First-principles data

formula; symmetry; theory; result
La3Mn4Si4; I-43m; r²SCAN; "nearest neighbours (Mn–Si) 2.42 Å; nearest neighbours (La–Si) 3.15 Å"
V2F7; P21; r2SCAN+U; nearest neighbours (V–F) 1.71 Å
ZnCu6Pd5; Immm; r²SCAN; "nearest neighbours (Pd–Cu) 2.56 Å; nearest neighbours (Cu–Zn) 2.63 Å"
AuLaSrGe; F-43m; r²SCAN; "nearest neighbours (La–Au) 3.28 Å; nearest neighbours (Sr–Au) 3.28 Å; nearest neighbours (Sr–Ge) 3.28 Å"
K7N12Cl; R-3; r²SCAN; "nearest neighbours (N–N) 1.17 Å; nearest neighbours (K–N) 2.68 Å; nearest neighbours (K–Cl) 3.03 Å"
Ba3Mg; Cmcm; r²SCAN; nearest neighbours (Ba–Mg) 3.92 Å
BaSO4; Cmcm; r²SCAN; "nearest neighbours (S–O) 1.48 Å; nearest neighbours (Ba–O) 2.71 Å"
CoBa2Br6; P2_1/c; r2SCAN+U+rVV10; "nearest neighbours (Co–Br) 2.57 Å; nearest neighbours (Ba–Br) 3.24 Å"
Al3AgLa2; P6_3/mmc; r²SCAN; "nearest neighbours (Ag–Al) 2.84 Å; nearest neighbours (La–La) 3.09 Å"
VNpSr2O6; P2_1/c; r2SCAN+U; "nearest neighbours (V–O) 1.99 Å; nearest neighbours (Np–O) 2.09 Å; nearest neighbours (Sr–O) 2.54 Å"
SnRh4HfMg2; P4/mmm; r²SCAN; "nearest neighbours (Hf–Rh) 2.73 Å; nearest neighbours (Mg–Rh) 2.73 Å; nearest neighbours (Rh–Sn) 2.73 Å"
Al6Ga2Ru; P-62m; r²SCAN; "nearest neighbours (Ru–Al) 2.53 Å; nearest neighbours (Ga–Al) 2.60 Å"
ZnCuNiNb; F-43m; r²SCAN; "nearest neighbours (Nb–Cu) 2.58 Å; nearest neighbours (Nb–Ni) 2.58 Å; nearest neighbours (Ni–Zn) 2.58 Å"
LaY2Ag2; Cmcm; r²SCAN; "nearest neighbours (Y–Ag) 3.04 Å; nearest neighbours (La–Ag) 3.26 Å"
Au3Pt2Ba3; Cmcm; r²SCAN; "nearest neighbours (Pt–Au) 2.72 Å; nearest neighbours (Ba–Au) 3.31 Å; nearest neighbours (Ba–Pt) 3.33 Å"
IrY4Ge3; Pmm2; r²SCAN; "nearest neighbours (Ir–Ge) 2.63 Å; nearest neighbours (Ge–Ge) 2.65 Å; nearest neighbours (Y–Ir) 2.95 Å; nearest neighbours (Y–Ge) 2.96 Å"
YSe2; P4/nmm; r²SCAN; "nearest neighbours (Se–Se) 2.88 Å; nearest neighbours (Y–Se) 2.97 Å"
PbCu2Te2O6Cl2; P2_1; r2SCAN+U; "nearest neighbours (Te–O) 1.87 Å; nearest neighbours (Cu–O) 1.92 Å; nearest neighbours (Cu–Cl) 2.31 Å; nearest neighbours (Pb–O) 2.46 Å"
Mo2W; Cmcm; r²SCAN; nearest neighbours (W–Mo) 2.73 Å
Ti2ULi2Se6; C2/m; r²SCAN; "nearest neighbours (Ti–Se) 2.63 Å; nearest neighbours (Li–Se) 2.68 Å; nearest neighbours (U–Se) 2.82 Å"
USiSe; I4/mmm; r²SCAN; "nearest neighbours (Si–Si) 2.74 Å; nearest neighbours (U–Se) 2.92 Å"
AmTa4O11; P6322; r²SCAN; "nearest neighbours (Ta–O) 1.97 Å; nearest neighbours (Am–O) 2.50 Å"
Sc2HfZr2; Cmcm; r²SCAN; "nearest neighbours (Sc–Zr) 3.18 Å; nearest neighbours (Hf–Zr) 3.19 Å; nearest neighbours (Sc–Sc) 3.19 Å"
TiMg14Ca; P-6m2; r²SCAN; "nearest neighbours (Mg–Ti) 3.07 Å; nearest neighbours (Mg–Mg) 3.08 Å; nearest neighbours (Ca–Mg) 3.24 Å"
CdNaCsCl4; P2_1/m; r2SCAN+rVV10; "nearest neighbours (Cd–Cl) 2.43 Å; nearest neighbours (Na–Cl) 2.69 Å; nearest neighbours (Cs–Cl) 3.39 Å"
ordered Cd0.2Zn0.8Se; P3m1; r²SCAN; "nearest neighbours (Zn–Se) 2.45 Å; nearest neighbours (Cd–Se) 2.59 Å"
Ca3P2; Ia-3; r2SCAN+rVV10; nearest neighbours (Ca–P) 2.84 Å
Ga4Co8Fe3Hf; R-3m; r²SCAN; "nearest neighbours (Co–Ga) 2.44 Å; nearest neighbours (Fe–Co) 2.44 Å; nearest neighbours (Hf–Co) 2.53 Å"
GdPd3; Pm-3m; r²SCAN; nearest neighbours (Gd–Pd) 2.91 Å
MnK2RbCl6; P2_1/c; r2SCAN+U+rVV10; "nearest neighbours (Mn–Cl) 2.31 Å; nearest neighbours (K–Cl) 3.07 Å; nearest neighbours (Rb–Cl) 3.17 Å"
AlFe; Cmmm; r²SCAN; "nearest neighbours (Fe–Fe) 2.52 Å; nearest neighbours (Fe–Al) 2.55 Å"
Ga3IrCo2Hf3; P-62m; r²SCAN; "nearest neighbours (Co–Ga) 2.56 Å; nearest neighbours (Ir–Ga) 2.57 Å; nearest neighbours (Hf–Co) 2.71 Å"